- diamond cubic silicon, substitutional germanium paired with interstitial hydrogen (Ge(Si)–H(i)), charge -1, C3v symmetry, local vibrational mode: the 2nd highest of 2, a bend or wag of H across its bond to Si, 2-fold degenerate: r²SCAN harmonic wavenumber 773 cm-1, ω_harm (64-site cell, 1 k-point) 797 cm-1, wavenumber ν̃ in the harmonic approximation for ²H on the defect's H site 558 cm-1
- bulk SnO2 (P42/mnm) in which Ge substitutes for 6.25 mol% of the Sn (dopant density 1.7×10²¹ cm⁻³), neutral dopants in a periodic supercell, undoped r2SCAN lattice parameters, without SOC: TASK on r2SCAN geometries (remark: the same calculation in HSE06 missed its lab check) computed doping-induced band gap change between the host-like band edges -0.214 eV
- amorphous SiO2 with an areal OH density of 4.1 groups/nm², reaction O-SiH(NMe2)2* → O-SiH2(NMe2)* + MeN=CH2 (β-hydride elimination; following O-H* + SiH(NMe2)3 → O-SiH(NMe2)2* + HNMe2; the grafted Si is bonded to one O of the surface), 1.45 nm² supercell: RPBE//r2SCAN+rVV10 (remark: not checked against measurements; one patch of a glass that a learned potential made) E_a 3.04 eV, reverse activation barrier measured from the adsorbed final state 1.50 eV
- glassy Ga2O3, O atom (neighbours Ga at 1.88 Å (which has 5 O), Ga at 1.94 Å (5 O), Ga at 1.96 Å (5 O); 2.52 Å from the defect) at interstitial H (charge -1; as H on metal; nearest metals Ga at 1.6 Å, Ga at 2.1 Å, Ga at 2.8 Å, Ga at 2.8 Å and Ga at 3.5 Å): LAK ΔSCF on r2SCAN geometries (remark: not checked against measurements; a learned potential made the glass; usually not the lowest form at this charge; without the cell's charged background, about 0.2 eV higher per unit of positive charge) O 1s core-level shift (CLS) from the mean O binding energy in the pristine film -0.75 eV
- the aqueous cleavage of the Si-O bond of Si(CH3)(OH)2-OSiH3 (a cluster model of a low-k organosilicate) by OH⁻, 3 further explicit waters, etchant at 1 mol/L, associative path: PBE0-D3(BJ)/SMD//B3LYP-D4 (remark: this method missed its lab check) Gibbs energy change ΔG for forming the prereaction complex from the separated reactants at 25 °C -15.6 kJ mol⁻¹, Gibbs free energy change at 25 °C from the separated reactants to transition state 1 (Si-O bond-forming step) 54.3 kJ mol⁻¹, Gibbs free energy change for forming the intermediate adduct from the separated reactants at 25 °C 33.6 kJ mol⁻¹, Gibbs free energy of TS2 (Si–O bond cleavage) relative to the separated reactants at 25 °C 43.2 kJ mol⁻¹, ΔG_PC relative to isolated reactants (T = 25 °C) -17.4 kJ mol⁻¹
- an adatom of Ni on free-standing monolayer PdSe2 (pentagonal): dielectric-dependent range-separated hybrid r2SCAN charge state with the lowest formation energy at midgap E_F 0.00 e, most positive stable charge state 0.00 e, most negative thermodynamically stable charge -1 e
- AlIr (Pm-3m, No. 221), Al randomly substituted for Ir, 24% of Ir sites, equivalent to 11.8 per 100 total lattice sites: GGA-PBEsol (remark: a cell changed shape, which a film might not allow) smallest nearest-neighbour separation between iridium atoms 2.81 Å, closest Ir···Al contact 2.46 Å, smallest nearest-neighbour separation between aluminum atoms 2.58 Å
- ZB gallium arsenide, barium incorporated on the gallium sublattice (BaGa), q = -1, with off-site relaxation of the barium atom: HSE (remark: its small supercell probably lowers the symmetry; from a small supercell, whose images affect the defect strongly; rough, as an atom is too loosely held to be harmonic) on-site IFC of Ba (softest axis) 4.5 eV/Å², on-site IFC of Ba (intermediate axis) 4.6 eV/Å², Ba self-force constant along the stiffest principal axis 10.8 eV/Å²
- gas-phase reaction Si(nBu)(NMe2)3 → Si(NMe2)3 + nBu: a collision-limit estimate on CCSD(T)//PBE0-D3(BJ) (remark: not checked against measurements) log₁₀ of the upper-bound high-pressure-limit rate coefficient in s⁻¹ at 200 °C -19.8, log₁₀ of the upper-bound high-pressure-limit rate coefficient in s⁻¹ at 300 °C -12.6, log₁₀ of the upper-bound high-pressure-limit rate coefficient in s⁻¹ at 400 °C -7.5
- interstitial H in amorphous InGaZnO4: HSE (remark: a learned potential made the glass; not checked against measurements; the RPA puts such levels lower in energy; some of its traps are shallow in r2SCAN, and may ionise in a larger cell) standard deviation among sites of the thermodynamic charge transition level (+1/-1) 0.21 eV, standard deviation among sites of the charge-state transition level (+1/-1), after any energetically downhill hop in either charge state 0.20 eV
- ZrO2 (Pca2₁) doped with Ti at 6.25% of the cation sublattice, fully relaxed Zr30Ti2O64 supercell, one special quasi-random structure: r2SCAN+rVV10 mean Bader charge on Ti atoms 2.35 e, mean Bader charge on Zr atoms 2.69 e, mean Bader charge on O atoms -1.33 e
- Ca/Zr co-substituted wurtzite AlN with cation-site fractions of 16.7% Ca and 16.7% Zr, (0001) film, -2% epitaxial strain, one Al32Ca8Zr8N48 SQS supercell: r2SCAN+rVV10 average volume per cation 23.87 Å3, c/a ratio 1.621, internal parameter u averaged over the cell 0.3810, σ_∥ (mean in-plane stress, tensile positive) -5.7 GPa
- Pbca-Hf0.5Zr0.5O2 (antipolar orthorhombic polymorph), in-plane cell vectors of the polar phase's (111) plane scaled by 0% biaxial strain, own orientation of lowest energy, one special quasi-random Hf16Zr16O64 cell: r²SCAN (remark: not checked against measurements) smallest pseudocubic lattice constant 5.035 Å, intermediate pseudocubic lattice parameter 5.081 Å, largest pseudocubic lattice parameter 5.255 Å
- wurtzite aluminum nitride (P63mc, No. 186), chlorine incorporated on the nitrogen sublattice (ClN), charge +1, spin 1/2, about Cs symmetry, nucleus: N with 4 Al at 1.85 to 1.90 Å, 3.21 Å from the atom with the most spin: HSE l = 1 component of the spin population in the atom's PAW sphere 0.028 electrons
- gas-phase reaction SiH3(NSi2H6) → SiH2 + disilazane, NSi2H6: disilylamido: transition-state theory on ωB97M-V//PBE0-D3(BJ) (remark: not checked against measurements) log10 of the first-order rate coefficient at the high-pressure limit, in s⁻¹, at 200 °C -19.5, log10 of the first-order rate coefficient at the high-pressure limit, in s⁻¹, at 300 °C -13.7, log10 of the first-order rate coefficient at the high-pressure limit, in s⁻¹, at 400 °C -9.6
- amorphous HfO2 sandwiched between TaN(001) electrodes, Ta atom (bonded to 5 N at 2.16 to 2.30 Å, 1 O at 2.20 Å and 2 Ta at 2.71 to 2.80 Å; in the electrode's outer plane) in a stack: PBEsol ΔSCF on r2SCAN geometries (remark: atoms' shifts narrowly missed their lab check; one small model of the interface) Ta 4f binding-energy shift from gaseous TaF5 (Fermi-level reference for the solid, vacuum-level reference for the gas) -11.42 eV, Ta 4f core-level shift (CLS) with respect to the mean line inside the electrode -0.09 eV, Ta 4f core-level shift in the initial-state approximation, referenced to the mean line inside the electrode -0.07 eV, final-state relaxation contribution to the Ta 4f binding-energy shift with respect to the average line inside the electrode -0.02 eV
- Si32C16O48H32 model of organosilicate glass (SiCOH) in which one bridge in four is CH2, one Ne atom, at one cell's limiting aperture, a ring window of 7 Si and 7 O atoms, centered 2.46 Å from the closest atom of the undeformed glass, nearest contact Ne–O 2.57 Å: r2SCAN+rVV10 (remark: not checked against measurements; the glass is a bond-switching model) energy barrier for permeation from the gas phase to the highest saddle point on the most favourable path through the glass 0.07 eV, migration energy E_m (deepest site to the peak of the lowest-barrier path across the glass) 0.21 eV, ZPE correction to the permeation barrier 0.02 eV
- hydroxylated m-ZrO2(-111) at a bridging OH coverage of 4.5 nm⁻², Cl atom (bonded to Zr of the surface; accepting an H bond from O; one of 2 alike) of reacted SiH2Cl2 (split into SiH2 (on O) and 2 × Cl (on Zr)), coverage = 0.75/nm2: HSE06 ΔSCF on r2SCAN+rVV10 geometries (remark: its lab check passed, but had no case like this; other products may be lower) Cl 2p3/2 core-electron binding energy (CEBE) from the adsorbate-free substrate's vacuum level on a scale anchored to one measured line 202.24 eV
- BH3 adsorbed on Mo(321): detailed balance with unit sticking on rev-vdW-DF2 (remark: this method missed its lab check on binding energies) lg(k_des/s⁻¹) at T = 200 °C -14.2, lg(k_des/s⁻¹) at T = 300 °C -8.9, lg(k_des/s⁻¹) at T = 400 °C -5.1
- electron ionization of gaseous Ti(SiH3)Cl3 with neutral loss of TiCl3 to leave SiH3⁺ and 2 free electrons: ωB97M-V//ωB97X-D3(BJ) (remark: not checked against measurements) reaction threshold energy from thermochemistry at 0 K 9.57 eV
- gaseous HfCp(OMe)3⁻, doublet, anion of: (cyclopentadienyl)trimethoxohafnium: ωB97X-D3(BJ) (remark: the ion is at best metastable) Hirshfeld α − β electron population on each methoxo ligand 0.04
- lone Ca atom on free-standing graphene with a six-atom hole made by deleting a single ring, at its adsorption site: r2SCAN+rVV10 (remark: this method missed its lab check) magnitude of z relative to the sheet midplane 0.00 Å
- reaction AsHBr(g) + e⁻ → AsH⁺(g) + Br(g) + 2e⁻: r2SCAN-D4//ωB97X-D3(BJ) (remark: not checked against measurements) reaction threshold energy from thermochemistry at 0 K 12.51 eV
- self-trapped holes (a peroxide at charge +2) in amorphous In-Ga-Zn oxide (In:Ga:Zn = 5:1:6), on atoms within a few Å of an O site at the top of the valence band, originally bonded to Zn at 1.99 Å, Zn at 2.01 Å, In at 2.10 Å, Zn at 2.17 Å: DD-PBE0 (remark: a learned potential made the glass; not checked against measurements, and a related check on crystals missed; one site in one model) charge-state transition level (2+/0) under the CBM 1.96 eV, charge-state transition level (2+/0) referenced to the VBM 1.01 eV
- monoclinic hafnia (P21/c, No. 14), aluminum incorporated on the hafnium sublattice (AlHf), charge +1, spin 1, about C1 symmetry, nucleus: O with 3 Hf at 2.05 to 2.15 Å, 4.65 Å from the atom with the most spin: r2SCAN on HSE06 geometries (remark: a lower, rearranged state exists; in a test radical the isotropic part was over 25% off the all-electron value) isotropic part of the ¹⁷O hyperfine tensor -8.86 MHz, A_dip(¹⁷O) (A∥ = A_iso + 2A_dip) -8.68 MHz
- Th at the coincidence interface of Ir(111) with Ti(0001), most stable site, one solute atom per 1.02 nm², matched at 16:13 surface cells, rotated by 13.9°, Ti strained by 2.7% and 2.7%: r²SCAN (remark: an idealized interface, with no sites tried inside the Ti; the interface's composition is only metastable; a lower structure may exist) d_min(Th-Ir) at the Th solute 2.80 Å, net atomic charge of the Th solute (Bader) 1.72 e, Hirshfeld magnetic moment of the Th solute 0.00 μB, Voronoi cell volume of the Th solute 16.7 Å3
- 3C-silicon carbide, interstitial phosphorus (P(i)), at the global minimum of its migration energy profile: r²SCAN (remark: a rival form or path lies close; not checked against measurements) lowest principal value of the force dipole tensor at defect charge q = +1, Fermi level at the top of the valence band (positive when it dilates the crystal) 28.7 eV, intermediate principal value of the elastic dipole tensor (positive = expansive) for charge state +1, Fermi level at the VBM 31.1 eV, largest eigenvalue of the defect force-dipole tensor at charge +1, with the Fermi level at the valence band edge (positive when the defect expands the lattice) 46.6 eV
- amorphous ternary oxide containing indium and gallium in a mole ratio of 3 to 1, In atom (neighbours O at 2.07, 2.07, 2.16, 2.29 and 2.29 Å; nearest metal Ga at 3.01 Å; 2.13 Å from the defect) at an O vacancy (charge +1; the missing O was bonded to 2 In and 1 Ga; nearest metals Ga at 1.8 Å, In at 2.1 Å, In at 2.7 Å, In at 2.9 Å and In at 3.7 Å): LAK on r2SCAN geometries (remark: a learned potential made the glass; this form is never the stable one in HSE06) integrated s spin density within the atom's PAW sphere 0.009 electrons, p contribution to the atom's net spin in its projector augmented-wave (PAW) sphere 0.016 electrons, d spin density integrated over the atom's PAW sphere 0.013 electrons
- aqueous cleavage of the Ge-Cl bond of Ge(OH)3-Cl by H2O2 (keeping its O-O bond), 3 additional explicit H₂O, etchant at 1 mol L⁻¹, associative reaction path: ωB97M-V/C-PCM//B3LYP-D4 (remark: this method missed its lab check; the change with temperature is unreliable) per-bond log10 TST rate (rate in s⁻¹) for 1 M etchant at T = 80 °C 4.1
- hydroxylated α-Al2O3(0001), with 15.3 bridging OH per nm², surface O atom (bonded to 2 Al, and to Si of the adsorbate; accepting an H bond from O; 0.1 Å above the adsorbate-free surface's top heavy atom) beside the adsorbed product of the step O-H* + SiH2Cl2 → O-SiH2Cl* + HCl, coverage 0.73 per nm²: r2SCAN on r2SCAN+rVV10 geometries (remark: the product may have lower forms) Q_Bader of O (ground state) -1.63 e, Bader charge on O in the core-hole state, including the charge of the hole -0.94 e
- aqueous cleavage of the Si-O bond of SiF2-O in the ring SiF2O(SiH2O)3 (a cluster model of SiO2) by HF with H3O⁺, 3 more waters included explicitly, 1 mol dm⁻³ etchant with its components already associated, proceeds associatively: PBE0-D3(BJ)/SMD//B3LYP-D4 (remark: this method missed its lab check) Gibbs energy change ΔG for forming the prereaction complex from the separated reactants at 25 °C 34.4 kJ mol⁻¹, G_rel of the Si–F bond-forming, H-transfer transition state TS1 (25 °C, zero at separated reactants) 60.1 kJ mol⁻¹, relative Gibbs energy of intermediate 1 (adduct, 25 °C, separated reactants = 0) 47.6 kJ mol⁻¹, Gibbs free energy change from the separated reactants to the second intermediate, an adduct, at 25 °C 52.8 kJ mol⁻¹, Gibbs energy ΔG at 25 °C of the third intermediate (an adduct) referenced to infinitely separated reactants 58.7 kJ mol⁻¹, ΔG_PC relative to isolated reactants (T = 25 °C) 48.0 kJ mol⁻¹
- aqueous oxidation of the Si-H bond of Si(OSiH3)3-H (a cluster model of silicon's native oxide) by peracetic acid, stepwise oxidative pathway, 1 M etchant, 3 added explicit waters: ωB97M-V/SMD//B3LYP-D4 (remark: this method missed its lab check) maximum Gibbs energy rise from the reactants or any minimum to a later transition state at 25 °C 111.4 kJ mol⁻¹, per-bond log10 TST rate (rate in s⁻¹) for 1 M etchant at T = 25 °C -6.7, log k_2 (Eyring, per bond, k_2 in M⁻¹ s⁻¹, 25 °C, infinite dilution) -6.7